Simulation summary

Q: What does r2SCAN meta-GGA give for orthorhombic Zr4V3Mn5 [#38]?
A: The mean Bader charge (Zr) is 1.13 e, the mean Bader charge (V) is -0.07 e and the mean Bader charge (Mn) is -0.86 e.